Compound & Space group & System & Method & Remark & Substitution energy [eV] \\
\hline
MgSeO4 & Pnma & Br substituting for O (site 3 of 3), 1 in 32 & SevenNet-l3i5 (machine-learned potential) & - & 2.20 \\
CdHgS2 & Pmc21 & Te substituting for S (site 2 of 2), 1 in 16 & r2SCAN+SOC & doubtful: it includes the strain energy of another functional's geometry & 0.52 \\
monoclinic Mg$_{2}$YIn$_{3}$ & C2/m & substitutional zinc on the indium site ($\mathrm{Zn_{In}}$) (next to 4 In, 4 Mg and 4 Y), on 1 of 18 sublattice sites & PET-OMat-S (machine-learned potential) & - & 0.33 \\
orthorhombic Cd$_{2}$Zn$_{2}$SSe$_{3}$ & Amm2 & substitutional mercury on the cadmium site ($\mathrm{Hg_{Cd}}$), on 1 of 8 sublattice sites & HSE06 hybrid DFT & - & 0.95 \\
Hf3TiTe8 & - & As substituting for Te (next to 3 Hf) in a sheet, 1 in 24 & HSE06 hybrid DFT & doubtful: it includes the strain energy of another functional's geometry & 0.73 \\
Na2InRhO4 & P2/m & Ca substituting for Na (site 1 of 2), 1 in 8 & MACE-MPA-0+D3(BJ) (machine-learned potential) & - & -1.86 \\
LaZnC & C2/m & Ni substituting for Zn, 1 in 8 & optB88-vdW & doubtful: it includes the strain energy of another functional's geometry & 0.36 \\
tetragonal ordered GaP$_{0.2}$Sb$_{0.8}$ & I-4 & substitutional germanium on the gallium site ($\mathrm{Ge_{Ga}}$) (next to 4 Sb), on 1 of 20 sublattice sites & r2SCAN meta-GGA & doubtful & 1.16 \\
triclinic Na$_{2}$Pb$_{2}$S$_{3}$ & P-1 & substitutional tin on the lead site ($\mathrm{Sn_{Pb}}$), on 1 of 10 sublattice sites & r2SCAN meta-GGA & - & 0.40 \\
La8As3P3N & R-3m & O substituting for P, 1 in 6 & r2SCAN+D3(BJ)-ATM & - & -1.75 \\
hexagonal Ba$_{4}$PdCuZn$_{2}$ & P-6m2 & substitutional magnesium on the zinc site ($\mathrm{Mg_{Zn}}$) (next to 3 Pd), on 1 of 8 sublattice sites & MACE-MPA-0 (machine-learned potential) & - & 0.35 \\
rhombohedral Ca$_{4}$Zn$_{2}$Al & R-3m & substitutional silicon on the aluminum site ($\mathrm{Si_{Al}}$), on 1 of 4 sublattice sites & r2SCAN meta-GGA & - & -0.34 \\
PtAg4 & R-3m & Zn substituting for Ag (next to 12 Ag), 1 in 28 & r2SCAN meta-GGA & - & -0.03 \\
orthorhombic Na$_{2}$PtTe$_{2}$ & Cmc2$_{1}$ & substitutional arsenic on the tellurium site ($\mathrm{As_{Te}}$) (5-fold site), on 1 of 12 sublattice sites & r2SCAN+rVV10 & doubtful: it includes the strain energy of another functional's geometry & 1.11 \\
cubic Ta$_{2}$CrRu & Fm-3m & substitutional copper on the ruthenium site ($\mathrm{Cu_{Ru}}$), on 1 of 8 sublattice sites & MACE-MPA-0 (machine-learned potential) & - & 1.74 \\
monoclinic Hf$_{3}$NbAl$_{8}$ & Cm & substitutional silicon on the aluminum site ($\mathrm{Si_{Al}}$) (site 2 of 4), on 1 of 24 sublattice sites & PET-MAD-S 1.6 (machine-learned potential) & - & 0.25 \\